First-principles data

Formula; System; Theory; Result
the third transition state in the aqueous cleavage of the Si-Ge bond of Si(GeH3)2F-GeH3 (a cluster model of SiGe) by OH⁻; "3 further explicit waters, etchant at 1 mol/L, associative path; at this point: H transfer"; B3LYP-D4/C-PCM; "internuclear distance of the scissile Si–Ge bond to the leaving group 4.089 Å; magnitude of the imaginary wavenumber 1210 cm⁻¹"
second intermediate in the aqueous cleavage of the Si-Ge bond of Si(OSiH3)(GeH3)2-GeH3 (a cluster model of SiGe under its native oxide) by F⁻; "3 further explicit waters, etchant at 1 mol/L, associative path; at this point: with the bond broken and a new group on the center"; B3LYP-D4/C-PCM; "internuclear distance of the scissile Si–Ge bond to the leaving group 4.153 Å; length of the new Si-F bond 1.645 Å; angle of the new bond relative to the bond to the leaving group 172 °"
second transition state in the aqueous oxidation of the Si-Ge bond of SiF3-GeH3 (a cluster model of SiGe) by HO2⁻; "3 further explicit waters, etchant at 1 mol/L, multistep oxidation; at this point: Ge-O forms, Si-Ge breaks, O-O breaks and H transfer"; B3LYP-D4/C-PCM; "internuclear distance of the scissile Si–Ge bond to the leaving group 2.537 Å; magnitude of the imaginary wavenumber 458 cm⁻¹"
the third transition state in the aqueous cleavage of the Si-Ge bond of SiH(SiH3)2-GeH3 (a cluster model of SiGe) by F⁻; "3 further explicit waters, etchant at 1 mol/L, associative path; at this point: Si-O forms and H transfer"; B3LYP-D4/C-PCM; "internuclear distance of the scissile Si–Ge bond to the leaving group 4.204 Å; magnitude of the imaginary wavenumber 1306 cm⁻¹; Si···O distance for the bond being formed 1.949 Å; angle θ between the incipient bond and the bond to the leaving group (LG) 44 °"
second intermediate species formed when an aqueous H2F3⁻ ion breaks the silicon–germanium bond of the SiGe model compound Si(GeH3)(OH)2-GeH3; "3 further explicit waters, etchant at 1 mol/L, associative path; at this point: adduct"; B3LYP-D4/C-PCM; "internuclear distance of the scissile Si–Ge bond to the leaving group 2.407 Å; length of the new Si-F bond 1.829 Å; angle of the new bond relative to the bond to the leaving group 89 °"
first TS on the Si–Ge cleavage pathway for water attack on the SiGe model cluster SiH(GeH3)(OH)-GeH3 in aqueous solution; "3 further explicit waters, in pure water, direct path with no adduct; at this point: Si-O forms, Si-Ge breaks and H transfer"; B3LYP-D4/C-PCM; "internuclear distance of the scissile Si–Ge bond to the leaving group 3.104 Å; magnitude of the imaginary wavenumber 68 cm⁻¹; Si···O distance for the bond being formed 1.722 Å; angle θ between the incipient bond and the bond to the leaving group (LG) 178 °"
second intermediate species formed when an aqueous HF2⁻ ion breaks the silicon–germanium bond of the SiGe model compound SiF3-GeH3; "3 further explicit waters, etchant at 1 mol/L, associative path; at this point: adduct"; B3LYP-D4/C-PCM; internuclear distance of the scissile Si–Ge bond to the leaving group 2.452 Å
third TS in the Si-Ge bond-breaking reaction between OH⁻(aq) and the SiGe model cluster SiH(GeH3)F-GeH3; "3 further explicit waters, etchant at 1 mol/L, associative path; at this point: H transfer"; B3LYP-D4/C-PCM; "internuclear distance of the scissile Si–Ge bond to the leaving group 4.138 Å; magnitude of the imaginary wavenumber 1171 cm⁻¹"
gaseous Si(GeH3)Cl3; name: trichloro(germyl)silane; ωB97X-D3(BJ); "distance between the silicon and germanium atoms 2.350 Å; distance from the silicon centre to a ligand chlorine atom 2.038 Å; Cl–Si–Cl angle 108 °; Cl–Si–Ge interatomic angle 111 °"
third intermediate in the aqueous cleavage of the Si-Ge bond of Si(GeH3)2(OH)-GeH3 (a cluster model of SiGe) by water; "3 further explicit waters, in pure water, associative path; at this point: with the bond broken and a new group on the center"; B3LYP-D4/C-PCM; internuclear distance of the scissile Si–Ge bond to the leaving group 4.552 Å
first intermediate in the aqueous cleavage of the Si-Ge bond of SiH2(GeH3)-GeH3 (a cluster model of SiGe) by HO2⁻ (keeping its O-O bond); "3 further explicit waters, etchant at 1 mol/L, associative path; at this point: adduct"; B3LYP-D4/C-PCM; "internuclear distance of the scissile Si–Ge bond to the leaving group 2.586 Å; length of the new Si-O bond 1.847 Å; angle of the new bond relative to the bond to the leaving group 177 °"
the second intermediate in the aqueous cleavage of the Si-Ge bond of SiH(SiH3)2-GeH3 (a cluster model of SiGe) by F⁻; "3 further explicit waters, etchant at 1 mol/L, associative path; at this point: with the bond broken and a new group on the center"; B3LYP-D4/C-PCM; "internuclear distance of the scissile Si–Ge bond to the leaving group 3.566 Å; length of the new Si-F bond 1.692 Å; angle of the new bond relative to the bond to the leaving group 167 °"